clean germanium (001) surface with a 2×1 reconstruction, reaction SiCl2(g) → SiCl2* (addition to dangling bonds; the Si atom bridges the two sites) at the two atoms of one dimer (bare Ge and bare Ge), 2.56 nm² simulation cell; RPBE//r2SCAN+rVV10 (remark: not checked against measurements; one of the step's bonds has already formed); adsorption energy before reaction (negative if bound) -0.56 eV
Ba2Pd5Ge4 (space group Cmce), r2SCAN structure, axes c < a < b; LAK; G/A (ballistic) across (111) 0.298 ×10¹⁵ S/m²
single Cu adatom on Ta(110) with Ge in a quarter of its top layer; transition-state theory on r2SCAN+rVV10 (remark: not checked against measurements; a lower site may have been missed; the clean slab's structure differs between functionals; the added element's arrangement is assumed; the prefactor is assumed, and may be tenfold off); exchange rate per path with a surface atom at 25 °C 38000 s⁻¹; exchange rate per path with a surface atom at 100 °C 1.5e+06 s⁻¹; exchange rate per path with a surface atom at 250 °C 1e+08 s⁻¹; exchange rate per path with a surface atom at 400 °C 1.1e+09 s⁻¹
wurtzite ZnO (space group P63mc), N on O's site next to a vacancy of O, charge -1, atom: N with 4 Zn at 1.91 to 1.93 Å, part of the defect; PBEsol ΔSCF on r2SCAN geometries (remark: such values missed their lab check); N 1s BE shift referenced to the nitrogen-on-oxygen defect with charge -1 0.08 eV
4H-SiC, O_i–B_C complex, 4H polytype, charge 0, spin 1/2, on the hexagonal site of C, about Cs symmetry, nucleus: O with 1 B at 1.40 Å and 2 Si at 1.63 to 1.85 Å, part of the defect, 1.4 Å from the atom with the most spin; HSE06 hybrid DFT (remark: this charge is never the stable one); isotropic ¹⁷O hyperfine constant A_iso -61.0 MHz; anisotropic ¹⁷O hyperfine coupling constant b (A∥ = a + 2b) -14.9 MHz; ¹⁷O NQCC 5.66 MHz; η 0.80; net spin within the atom's Voronoi cell 0.093 electrons; atomic s spin population ρs (PAW sphere) 0.007 electrons
Si-I, Ge_i, overall spin moment 1 μB when the defect charge is +1, 0 μB when it is 0, metastable arrangement when it is 0; HSE06 hybrid DFT (remark: one charge is never the lowest (negative U); from an extrapolated curve; such values missed their lab check); reorganization energy in charge state 0, from the optimized geometry of charge state +1 0.19 eV; Huang–Rhys factor S for relaxation in charge state 0 from the geometry of charge state +1 21
Br⁻ production by DEA to gas-phase AsOBr3 with AsOBr2 as the neutral fragment; CCSD(T)//ωB97X-D3(BJ) (remark: not checked against measurements); thermochemical onset at 0 K -1.00 eV
polar Pca2₁ Hf0.5Zr0.5O2 containing Sc on 6.25% of cation sites together with compensating O-site vacancies on 1.56% of O sites, epitaxial constraint: polar phase (001), biaxial strain -3%, orientation of lowest energy for this phase, 1 SQS, Hf15Zr15Sc2O63; DFT-LDA (remark: not checked against measurements); smallest pseudocubic lattice constant 4.846 angstrom; length of the middle pseudocubic axis 5.031 angstrom; longest cell edge in the pseudocubic setting 5.252 angstrom
single Mo adatom on Cu(111) with Pb in a quarter of its top layer; RPBE (remark: the same calculation in r2SCAN+rVV10 missed its lab check on metal adatoms; the adatom is metastable, as it's lower once it enters or rearranges the surface; functionals disagree on its spin; the added element's arrangement is assumed); energy change on adsorbing an isolated atom on the surface (negative if bound) -2.347 eV
gaseous RhClBr⁺, triplet, cation of: bromochlororhodium; ωB97X-D3(BJ) (remark: a ground state's spin is unsure); Rh Hirshfeld charge 0.72 e; Cl Hirshfeld charge 0.07 e; Br Hirshfeld charge 0.21 e; Hirshfeld Nα − Nβ for the Rh atom 1.38; Hirshfeld Nα − Nβ for the Cl atom 0.25; Hirshfeld Nα − Nβ for the Br atom 0.37
Si:N (Fd-3m, [N] = 7.7×10²⁰ cm⁻³, 1.56% of Si sites), neutral impurities periodically arranged on sites of 3m symmetry, undoped crystal's r2SCAN cell dimensions, no spin-orbit interaction; LAK on r2SCAN geometries (remark: not checked against measurements; another form is close in energy, and other methods may prefer it; one dopant per cell can't show mixed charge states); number of free charge carriers in the host bands per impurity atom 0.00
amorphous InGaZnO4 of low density (4.75 g/cm³), O atom (bonded to 1 In, 1 Ga and 1 Zn at 1.83 to 2.04 Å), defect-free, quenched sample 2; LAK on r2SCAN geometries (remark: such values missed their lab check; a learned potential made the glass); ¹⁷O QCC (C_Q) 4.93 MHz
amorphous InZnO_x (In/Zn = 1/1), 13 non-hydroxyl O atoms (those within 4 Å of the defect) at interstitial H (charge -1; as a hydroxyl; nearest metals Zn at 2.4 Å, Zn at 2.6 Å, Zn at 2.7 Å, Zn at 2.7 Å and Zn at 2.9 Å); r2SCAN meta-GGA (remark: not checked against measurements; a learned potential made the glass; it may ionize in a larger cell; metals trap two of the electrons, and in HSE06 such forms are almost never as stable as charge +1; includes a lasting rearrangement of the glass; without the cell's charged background, about 0.2 eV higher per unit of positive charge); average initial-state O 1s core-level binding energy shift relative to the same atoms in the defect-free structure 0.00 eV
the reaction C6H6* → cyclo[CCHCHCHCHCH]* + H* on Ir(111); harmonic transition-state theory on r2SCAN+rVV10//rev-vdW-DF2 (remark: the same calculation in rev-vdW-DF2 missed its lab check on barriers); log10 kf(200 °C) in s⁻¹ 2.6; log10 kf(300 °C) in s⁻¹ 4.6; log10 kf(400 °C) in s⁻¹ 5.9; log10 kb (s⁻¹ per site, unit coverages) at 300 °C 7.1; log10 of the reactive sticking probability at 300 °C 0.0
initially bare RuAl(110), after adsorbing 16.0 O per nm², reaction H2O(g) → O(surface) + H2(g), 1.00 nm² cell; rev-vdW-DF2//r2SCAN+rVV10 (remark: r2SCAN+rVV10 missed its lab check; a rebuilt layer, which a real surface needn't reach; r2SCAN+rVV10's magnetism here may be an artefact); mean energy change of the reaction on going from zero to this coverage -1.46 eV
amorphous InZnO_x (In/Zn = 1/2), O atom (bonded to 4 Zn; 3.54 Å from the defect) at an O vacancy holding one H (charge -1; as H on metal; the missing O was bonded to 2 In and 2 Zn; nearest metals Zn at 1.9 Å, Zn at 2.0 Å, In at 2.2 Å, In at 2.4 Å and Zn at 3.3 Å); LAK on r2SCAN geometries (remark: such values missed their lab check; a learned potential made the glass; it may ionize in a larger cell; metals trap two of the electrons, and in HSE06 such forms are almost never as stable as charge +1); ¹⁷O QCC (C_Q) 1.54 MHz
amorphous HfO2 with 6.7 OH/nm², H2 adsorbed on a full inhibitor layer of acetic acid (bound by AcOH + OH* → C2H3O2* + H2O; 6.7 per nm²), 1.19 nm² periodic slab model; transition-state theory on HSE06-D3(BJ)//r2SCAN+rVV10 (remark: r2SCAN+rVV10 missed its lab check on layers' densities and losses; one patch of a glass that a learned potential made); Arrhenius activation energy Ea,des for desorption of the intact molecule, T = 250 °C 0.01 eV; log10 of the rate constant for non-dissociative desorption in s⁻¹ at 150 °C 12.3; log10 of the rate constant for non-dissociative desorption in s⁻¹ at 250 °C 12.4; log10 of the rate constant for non-dissociative desorption in s⁻¹ at 350 °C 12.4; log10 of the rate constant for non-dissociative desorption in s⁻¹ at 450 °C 12.4
vapor-phase elimination of atomic H from RhHCl to give RhCl; r2SCAN-D4//ωB97X-D3(BJ) (remark: not checked against measurements); BDE at 0 K 2.67 eV
atomic Hf adsorbed on Hf/N-terminated HfN(100); RPBE//rev-vdW-DF2 (remark: the same calculation in rev-vdW-DF2 missed its lab check; the program warned about an electronic state); formation energy with respect to Hf(s) 2.42 eV
SiO2-covered Si(110) (model #2), O atom (bonded to 2 Si at 1.59 to 1.60 Å with an angle of 144°; 3.7 Å into the amorphous SiO2 from the interface) in a stack; r2SCAN ΔSCF on HSE06 geometries (remark: atoms' shifts narrowly missed their lab check; one small model of the interface); O 1s chemical shift from the average binding energy in the bulk-like region of the amorphous SiO2 -0.18 eV
polar Pca2₁ Hf0.5Zr0.5O2 containing Al on 12.5% of cation sites together with compensating O-site vacancies on 3.12% of O sites, (001) film, 0% biaxial strain, one Hf14Zr14Al4O62 SQS; r2SCAN+rVV10 (remark: not checked against measurements; a more distorted form of the stress-free polar phase is lower); calculated band gap Eg (counting any defect levels) 3.81 eV
amorphous In-Ga-Zn oxide (In:Ga:Zn = 5:1:3), O atom (bonded to 2 In and 2 Zn; 3.56 Å from the defect) at an O vacancy holding two H (charge +2; as one H on metal and a hydroxyl; the missing O was bonded to 2 In and 1 Zn; nearest metals In at 2.0 Å, In at 2.1 Å, Zn at 2.3 Å, In at 3.2 Å and Zn at 3.3 Å); r2SCAN meta-GGA (remark: such values missed their lab check; a learned potential made the glass); ¹⁷O QCC (C_Q) -2.40 MHz; quadrupole asymmetry parameter η 0.65
gas-phase reaction Ta(N(CH3)2)5 → TaH(N(CH3)2)4 + CH3NCH2; r2SCAN+rVV10//PBE0-D3(BJ) (remark: the same calculation in ωB97M-V missed its lab check on main-group barriers; the saddle lies below the separated products); transition-state enthalpy relative to reactants at 298 K, one step 156.5 kJ mol⁻¹
wurtzite Al0.75Sc0.25N:Zr with 18.8% cation-site substitution and 6.25% of cation sites vacant for charge compensation, cell and ions relaxed to zero stress, one Al24Sc12Zr9N48 SQS cell, single ferroelectric domain; DFT-LDA (remark: the same calculation in r2SCAN+rVV10 missed its lab check); piezoelectric charge coefficient (d33) 63.9 pm/V; piezoelectric charge coefficient (d31) -22.5 pm/V; piezoelectric charge coefficient (d15) -0.7 pm/V; d33,f with in-plane substrate clamping, along c 24.93 pm/V
aqueous oxidation of the Si-As bond of SiH2(OH)-AsH2 (a cluster model of arsenic-doped silicon) by H2O2, 3 more waters included explicitly, 1 mol dm⁻³ etchant, oxidation proceeds stepwise; r2SCAN-D4/SMD//B3LYP-D4 (remark: this method missed its lab check); G_rel of the reactant complex (RC) at 25 °C, with the infinitely separated reactants set to zero 18.7 kJ mol⁻¹; Gibbs free energy of the intermediate (adduct) relative to the separated reactants at 25 °C 55.5 kJ mol⁻¹; Gibbs energy of the second transition state relative to the separated reactants (As-O forms, Si-As breaks, O-O breaks and 2 H transfers, 25 °C) 55.4 kJ/mol; product-complex free energy at 25 °C, referenced to the free reactants -362.2 kJ mol⁻¹
gaseous AsH2(OtBu), name: (tert-butoxy)arsine; CCSD(T)//ωB97X-D3(BJ) (remark: not checked against measurements); vertical ionization energy 9.83 eV
organosilicate glass (SiCOH) with two methyl groups to three Si (modelled as Si27C18O45H54), one NO molecule; PBE0-D3(BJ) on r2SCAN+rVV10 geometries (remark: not checked against measurements; the glass is a bond-switching model; the search can miss sites where the gas takes an electron or reacts; in some cells one of the path's saddles is unconfirmed, so the barrier may be too low, or the top is approximate, as no saddle converged, or what the saddle joins is unconfirmed); energy barrier for permeation from the gas phase to the highest saddle point on the most favourable path through the glass, median across 5 simulation cells 0.12 eV
Ru on the Al site at the (101)[010] symmetric tilt grain boundary in θ-CuAl2, solute coverage of one atom per 0.92 nm²; DFT (PBEsol) (remark: not checked against measurements; a lower structure of the clean boundary exists); Δ(2γ_int) per solute atom in the Rice-Wang model, solute at its most stable site on either fracture surface (negative = embrittling) 0.46 eV
Rh substituted at the Ni position in non-crystalline Ni50Zr50, site average; RPBE on r2SCAN geometries (remark: not checked against measurements; a learned potential made the glass; only 1 site gave a value; sites were chosen for an easy hop of the host's atom); binding energy of the solute–V_Ni pair at neighbouring sites (positive = bound) -0.09 eV; ΔE‡ for the hop into a neighboring Ni vacancy 0.47 eV
amorphous Si3N4 with 4.3 NH2 and 4.3 NH per 100 Å² of surface, MoCl5 adsorbed on a full inhibitor layer of 1,2,4-triazole (bound by triazole + NH2* → C2H2N3* + NH3; 3.4 per nm²), 1.16 nm² periodic slab model; transition-state theory on HSE06-D3(BJ)//r2SCAN+rVV10 (remark: not checked against measurements; one patch of a glass that a learned potential made; the slab has a lower form; with estimated vibrations); Arrhenius activation energy Ea,des for desorption of the intact molecule, T = 400 °C 1.51 eV; log10 of the rate constant for non-dissociative desorption in s⁻¹ at 250 °C 4.5; log10 of the rate constant for non-dissociative desorption in s⁻¹ at 400 °C 7.8; log10 of the rate constant for non-dissociative desorption in s⁻¹ at 550 °C 9.8
zircon-type ZrSiO4, P_Si; r2SCAN meta-GGA; Bader charge of the P atom in charge state +1 3.91 e; Bader charge of the P atom in charge state -1 2.38 e
pseudomorphic Ti/W(100), 1 ML; r2SCAN+rVV10 (remark: the slab's magnetism may be an artefact); workfunction 3.59 eV; shortest distance between the first layer and substrate W atoms 2.69 angstrom; average Bader charge of the first-layer atoms 0.95 e; absolute value of the Hirshfeld-projected spin moment per atom, top layer 0.16 Bohr magnetons; Ed − EF of the surface layer 0.90 eV